Computed values

formula & space group & theory & result \\
\hline
Ca-Zr-Rh compound CaZrRh$_2$ & P4/mmm, No. 123 & DFT-r2SCAN & occupation n_4d per Zr atom 2.9; occupied Zr 4d band centre relative to E$_F$ -3.03 eV; occupation n_4d per Rh atom 8.5; occupied Rh 4d band centre relative to E$_F$ -2.59 eV \\
La3PdSi2 & Pnma & DFT-r2SCAN & occupation n_5d per La atom 2.0; occupied La 5d band centre relative to E$_F$ -1.97 eV; occupation n_4f per La atom 0.2; occupied La 4f band centre relative to E$_F$ -1.50 eV; occupation n_4d per Pd atom 9.2; occupied Pd 4d band centre relative to E$_F$ -3.65 eV \\
zirconium iridium silicide Zr$_2$IrSi & P2$_1$/m, No. 11 & DFT-r2SCAN & occupation n_4d per Zr atom 3.0; occupied Zr 4d band centre relative to E$_F$ -2.33 eV; occupation n_5d per Ir atom 7.9; occupied Ir 5d band centre relative to E$_F$ -3.37 eV; occupation n_3p per Si atom 3.1; occupied Si 3p band centre relative to E$_F$ -3.16 eV \\
Mg-Au-In compound MgAuIn & F$\bar{4}$3m, No. 216 & DFT-r2SCAN & occupation n_5d per Au atom 9.7; occupied Au 5d band centre relative to E$_F$ -5.16 eV; occupation n_5s per In atom 1.5; occupied In 5s band centre relative to E$_F$ -5.45 eV; occupation n_5p per In atom 2.6; occupied In 5p band centre relative to E$_F$ -2.68 eV \\
La3Co2Zn3 & Cmcm & DFT-r2SCAN & occupation n_5d per La atom 2.6; occupied La 5d band centre relative to E$_F$ -1.77 eV; occupation n_4f per La atom 0.2; occupied La 4f band centre relative to E$_F$ -1.17 eV; occupation n_3d per Co atom 7.9; occupied Co 3d band centre relative to E$_F$ -1.84 eV \\
C$_8$H$_{16}$Cl$_6$O$_5$Re$_2$ & P$\bar{1}$, No. 2 & r²SCAN+rVV10 & occupation n_5d per Re atom 4.4; normalized first moment of the occupied Re 5d projected density of states about the VBM -5.20 eV; occupation n_1s per H atom 0.7; normalized first moment of the occupied H 1s projected density of states about the VBM -5.15 eV; occupation n_2p per C atom 2.9; normalized first moment of the occupied C 2p projected density of states about the VBM -4.76 eV \\
AgPdSbS3 & P212121 & DFT-r2SCAN & occupation n_5p per Sb atom 2.4; occupation n_3p per S atom 4.6; normalized first moment of the occupied S 3p projected density of states about the VBM -3.33 eV \\
Sr-Ca-Rh-Zn compound SrCaRh$_2$Zn & Imm2, No. 44 & DFT-r2SCAN & occupation n_4d per Rh atom 8.9; occupied Rh 4d band centre relative to E$_F$ -1.70 eV; occupation n_3d per Zn atom 10; occupied Zn 3d band centre relative to E$_F$ -6.92 eV \\
BaAsO3 & P1 & DFT-r2SCAN & occupation n_5p per Ba atom 5.9; normalized first moment of the occupied Ba 5p projected density of states about the VBM -10.83 eV; occupation n_4s per As atom 0.9; normalized first moment of the occupied As 4s projected density of states about the VBM -7.36 eV; occupation n_4p per As atom 1.5; normalized first moment of the occupied As 4p projected density of states about the VBM -3.93 eV \\
Ir$_6$CaGe$_3$Si & P$\bar{6}$m2, No. 187 & DFT-r2SCAN & occupation n_5d per Ir atom 8.1; occupied Ir 5d band centre relative to E$_F$ -3.19 eV; occupation n_4s per Ge atom 1.4; occupied Ge 4s band centre relative to E$_F$ -9.67 eV; occupation n_4p per Ge atom 2.9; occupied Ge 4p band centre relative to E$_F$ -4.39 eV \\
barium ytterbium uranium oxide Ba$_2$YbUO$_6$ & P$\bar{1}$, No. 2 & r²SCAN+U & occupation n_5p per Ba atom 5.9; normalized first moment of the occupied Ba 5p projected density of states about the VBM -12.01 eV; occupation n_5d per Yb atom 1.2; normalized first moment of the occupied Yb 5d projected density of states about the VBM -3.45 eV; occupation n_4f per Yb atom 13; normalized first moment of the occupied Yb 4f projected density of states about the VBM -2.01 eV \\
titanium vanadium silicide TiVSi & Pnma, No. 62 & DFT-r2SCAN & occupation n_3d per Ti atom 3.0; occupied Ti 3d band centre relative to E$_F$ -1.53 eV; occupation n_3d per V atom 4.0; occupied V 3d band centre relative to E$_F$ -1.39 eV; occupation n_3p per Si atom 3.1; occupied Si 3p band centre relative to E$_F$ -3.04 eV \\
lithium vanadium cobalt antimonide LiV$_3$Co$_4$Sb$_4$ & I$\bar{4}$2m, No. 121 & DFT-r2SCAN & occupation n_5p per Sb atom 3.8; normalized first moment of the occupied Sb 5p projected density of states about the VBM -3.51 eV \\
Pt7InAs2 & I4/mmm & DFT-r2SCAN & occupation n_5d per Pt atom 9.0; occupied Pt 5d band centre relative to E$_F$ -3.47 eV; occupation n_5s per In atom 1.1; occupied In 5s band centre relative to E$_F$ -7.02 eV; occupation n_5p per In atom 2.1; occupied In 5p band centre relative to E$_F$ -4.81 eV \\
cesium lanthanum bromide Cs$_3$La$_2$Br$_9$ & R$\bar{3}$c, No. 167 & r²SCAN+rVV10 & occupation n_5p per Cs atom 6.0; normalized first moment of the occupied Cs 5p projected density of states about the VBM -6.57 eV; occupation n_5d per La atom 1.7; occupation n_4f per La atom 0.2; normalized first moment of the occupied La 4f projected density of states about the VBM -0.75 eV; occupation n_4p per Br atom 5.5 \\
Ba-Pd-Al compound Ba$_2$Pd$_7$Al$_{12}$ & P$\bar{6}$, No. 174 & DFT-r2SCAN & occupation n_5p per Ba atom 5.9; occupied Ba 5p band centre relative to E$_F$ -13.15 eV; occupation n_4d per Pd atom 9.3; occupied Pd 4d band centre relative to E$_F$ -3.90 eV; occupation n_3p per Al atom 2.2; occupied Al 3p band centre relative to E$_F$ -3.42 eV \\
Na2Ba6Ru2V2O17 & P63/mmc & DFT-r2SCAN & occupation n_2p per O atom 5.0; normalized first moment of the occupied O 2p projected density of states about the VBM -2.84 eV \\
Dy4NiGa12 & Im-3m & DFT-r2SCAN & occupation n_5d per Dy atom 2.4; occupied Dy 5d band centre relative to E$_F$ -2.89 eV; occupation n_3d per Ni atom 8.9; occupied Ni 3d band centre relative to E$_F$ -2.35 eV; occupation n_4s per Ga atom 1.1; occupied Ga 4s band centre relative to E$_F$ -6.45 eV \\
Mn-Ni-Pd compound MnNiPd$_{14}$ & P4/mmm, No. 123 & DFT-r2SCAN & occupation n_3d per Mn atom 5.4; occupied Mn 3d band centre relative to E$_F$ -2.78 eV; occupation n_3d per Ni atom 8.7; occupied Ni 3d band centre relative to E$_F$ -2.06 eV; occupation n_4d per Pd atom 9.3; occupied Pd 4d band centre relative to E$_F$ -2.64 eV \\
Y-Rh-Al compound YRh$_4$Al$_3$ & R$\bar{3}$m, No. 166 & DFT-r2SCAN & occupation n_4d per Y atom 2.1; occupied Y 4d band centre relative to E$_F$ -3.28 eV; occupation n_4d per Rh atom 8.5; occupied Rh 4d band centre relative to E$_F$ -3.01 eV; occupation n_3p per Al atom 2.0; occupied Al 3p band centre relative to E$_F$ -4.02 eV \\
Mn$_2$ZnCuBa$_2$F$_{14}$ & C2/c, No. 15 & r²SCAN+U & occupation n_3d per Mn atom 4.8; normalized first moment of the occupied Mn 3d projected density of states about the VBM -3.71 eV; occupation n_2p per F atom 5.7; normalized first moment of the occupied F 2p projected density of states about the VBM -3.69 eV \\
CsCl-type AuTm & Pm$\bar{3}$m, No. 221 & DFT-r2SCAN & occupation n_5d per Tm atom 2.2; occupied Tm 5d band centre relative to E$_F$ -2.88 eV; occupation n_5d per Au atom 9.5; occupied Au 5d band centre relative to E$_F$ -5.21 eV \\
PbAgOBr & P4/nmm, No. 129 & r²SCAN+rVV10 & occupation n_2p per O atom 4.9; normalized first moment of the occupied O 2p projected density of states about the VBM -2.29 eV; occupation n_4p per Br atom 5.5; normalized first moment of the occupied Br 4p projected density of states about the VBM -3.88 eV \\
Hf-Ru-Ga compound Hf$_3$RuGa$_3$ & Cmcm, No. 63 & DFT-r2SCAN & occupation n_5d per Hf atom 3.0; occupied Hf 5d band centre relative to E$_F$ -2.12 eV; occupation n_4d per Ru atom 7.3; occupied Ru 4d band centre relative to E$_F$ -2.61 eV; occupation n_4s per Ga atom 1.0; occupied Ga 4s band centre relative to E$_F$ -7.32 eV \\
K6Na3GaP4 & P63/mmc & r²SCAN+rVV10 & occupation n_3p per K atom 6.0; normalized first moment of the occupied K 3p projected density of states about the VBM -14.65 eV; occupation n_4s per Ga atom 1.1; normalized first moment of the occupied Ga 4s projected density of states about the VBM -6.78 eV; occupation n_4p per Ga atom 2.2; occupation n_3p per P atom 4.6 \\
gold indium sulfide AuInS$_2$ & Pccm, No. 49 & r²SCAN+rVV10 & occupation n_5d per Au atom 9.6; normalized first moment of the occupied Au 5d projected density of states about the VBM -2.95 eV; occupation n_5s per In atom 1.0; normalized first moment of the occupied In 5s projected density of states about the VBM -6.33 eV; occupation n_5p per In atom 1.5; occupation n_3p per S atom 4.6 \\
BiGd$_3$O$_4$I$_4$ & Amm2, No. 38 & r²SCAN+rVV10 & occupation n_5d per Gd atom 1.4; normalized first moment of the occupied Gd 5d projected density of states about the VBM -3.12 eV; occupation n_4f per Gd atom 7.1; normalized first moment of the occupied Gd 4f projected density of states about the VBM -3.63 eV; occupation n_6s per Bi atom 1.8; normalized first moment of the occupied Bi 6s projected density of states about the VBM -8.75 eV \\
La-Y-In compound LaY$_2$In & Immm, No. 71 & DFT-r2SCAN & occupation n_5d per La atom 2.3; occupied La 5d band centre relative to E$_F$ -1.16 eV; occupation n_4f per La atom 0.1; occupied La 4f band centre relative to E$_F$ -0.76 eV; occupation n_4d per Y atom 1.9; occupied Y 4d band centre relative to E$_F$ -0.98 eV \\
RhAsP & P2$_1$/c, No. 14 & DFT-r2SCAN & occupation n_4d per Rh atom 8.1; normalized first moment of the occupied Rh 4d projected density of states about the VBM -3.57 eV; occupation n_4s per As atom 1.6; normalized first moment of the occupied As 4s projected density of states about the VBM -11.56 eV; occupation n_4p per As atom 3.3; normalized first moment of the occupied As 4p projected density of states about the VBM -4.10 eV \\
Yb-Zn-Ga-Al compound YbZnGaAl$_2$ & I4mm, No. 107 & DFT-r2SCAN & occupation n_4s per Ga atom 1.0; occupied Ga 4s band centre relative to E$_F$ -7.16 eV; occupation n_4p per Ga atom 2.5; occupied Ga 4p band centre relative to E$_F$ -3.18 eV; occupation n_3p per Al atom 2.3; occupied Al 3p band centre relative to E$_F$ -3.75 eV \\
SnNa$_2$H$_2$F$_8$ & C2/m, No. 12 & DFT-r2SCAN & occupation n_5s per Sn atom 0.5; normalized first moment of the occupied Sn 5s projected density of states about the VBM -5.04 eV; occupation n_5p per Sn atom 0.7; normalized first moment of the occupied Sn 5p projected density of states about the VBM -2.65 eV; occupation n_1s per H atom 0.3; normalized first moment of the occupied H 1s projected density of states about the VBM -5.11 eV \\
La-Zn-In compound La$_2$Zn$_6$In & P$\bar{3}$m1, No. 164 & DFT-r2SCAN & occupation n_5s per In atom 1.4; occupied In 5s band centre relative to E$_F$ -5.84 eV; occupation n_5p per In atom 2.9; occupied In 5p band centre relative to E$_F$ -2.40 eV \\